DFT results

Formula  System  Theory  Remark  Result
C_O + H near the interface of amorphous Al2O3 on amorphous In3GaZn2O8  depth in a-In3GaZn2O8 = 5.3 Å, relative to interface 1  DFT-HSE06  one site in one model; includes a wider rearrangement of the stack; an unsure charge correction; the passivant doesn't stay bonded at the defect; its depth differs with its charge; not checked against measurements  passivation reaction energy at the midgap Fermi level of amorphous In3GaZn2O8, chemical potential set by H2 molecules (negative if exothermic) -1.86 eV
O dangling bond (backed by one Si) with added H near the interface of amorphous SiO2 on monolayer MoS2  depth in a-SiO2 = 1.5 Å, relative to interface 1  r2SCAN+rVV10  one site in one model; a lower structure may be missing; the same calculation in HSE06 missed its lab check  passivation energy relative to molecular H2, E_F at mid-gap of single-layer MoS2, negative when exothermic -1.93 eV
V_O with added H near the a-HfO2/a-InGaZnO4 interface  depth in a-HfO2 = 1.1 Å, relative to interface 1  DFT-r2SCAN  one site in one model; the defect moves or rebonds away from this site; a lower state of another sort isn't counted; a lower structure may be missing; the passivant doesn't stay bonded at the defect; includes a wider rearrangement of the stack; not checked against measurements  passivation reaction energy at the midgap Fermi level of amorphous InGaZnO4, chemical potential set by H2 molecules (negative if exothermic) -1.80 eV
V_O–2H complex near the interface of a-HfO2 on a-InGa3Zn2O8  depth in a-InGa3Zn2O8 = 0.7 Å, relative to interface 1  HISS  one site in one model; a nearby site is lower; a lower state of another sort isn't counted; a lower structure may be missing; the passivant doesn't stay bonded at the defect; includes a wider rearrangement of the stack; not checked against measurements  passivation reaction energy at the midgap Fermi level of amorphous InGa3Zn2O8, chemical potential set by H2 molecules (negative if exothermic) -4.20 eV
V_O–2H complex near the interface of a-ZrO2 on a-SiO2  depth in a-ZrO2 = 0.3 Å, relative to interface 1  DFT-r2SCAN  one site in one model; a lower structure may be missing; not checked against measurements  passivation reaction energy at the midgap Fermi level of amorphous ZrO2, chemical potential set by H2 molecules (negative if exothermic) -0.32 eV
Ge on Ga's site with added H near the interface of Al2O3 on GaN(0001)  Al2O3/GaN interface 1, gallium-polar (0001) orientation of the GaN, 3.5 Å into the GaN  HISS  one site in one model; the passivant doesn't stay bonded at the defect; its depth differs with its charge; not checked against measurements  passivation reaction energy E_r (products minus reactants) using H2 molecules as the reference, with the Fermi level halfway between the GaN band edges -0.22 eV
V_O with added H near the a-Al2O3/a-SiO2 interface  depth in a-Al2O3 = 2.6 Å, relative to interface 1  DFT-HSE06  one site in one model; includes a wider rearrangement of the stack; a lower structure may be missing; the passivant doesn't stay bonded at the defect; its depth differs with its charge; not checked against measurements  passivation reaction energy at the midgap Fermi level of amorphous Al2O3, chemical potential set by H2 molecules (negative if exothermic) 0.13 eV
W-for-Ga substitution with extra H near the interface of a-SiO2 capping a-InGaZnO4 (model 2)  depth in a-InGaZnO4 = 1.8 Å, relative to interface 1  DFT-r2SCAN  one site in one model; includes a wider rearrangement of the stack; an unsure charge correction; the passivant doesn't stay bonded at the defect; not checked against measurements  passivation reaction energy at the midgap Fermi level of amorphous InGaZnO4, chemical potential set by H2 molecules (negative if exothermic) -1.08 eV
an O vacancy with added 2 H near the interface of SiO2 on Si(001) (model 3)  5.6 Å into the amorphous SiO2 from interface 1  HISS  one site in one model; includes a wider rearrangement of the stack; not checked against measurements  defect passivation energy with chemical potentials set by H2 molecules (Fermi energy at Si midgap, negative if exothermic) -1.65 eV
near-interface V_As plus H for Al2O3 on Ga-terminated GaAs(001)  depth 1.7 Å in GaAs from interface 1, upper cation-terminated GaAs(001)/Al2O3 interface  HISS  one site in one model; includes a wider rearrangement of the stack; the passivant doesn't stay bonded at the defect; its depth differs with its charge; not checked against measurements  passivation reaction energy E_r (products minus reactants) using H2 molecules as the reference, with the Fermi level halfway between the GaAs band edges -0.54 eV
As on Ga's site with added H near the interface of Al2O3 on cation-terminated In0.5Ga0.5As(001)  site in In0.5Ga0.5As, distance to interface 2 = 9.3 Å, lower (001) face terminated by cations, next to Al2O3  DFT-HSE06  one site in one model; the passivant doesn't stay bonded at the defect; not checked against measurements  passivation reaction energy E_r (products minus reactants) using H2 molecules as the reference, with the Fermi level halfway between the In0.5Ga0.5As band edges 0.17 eV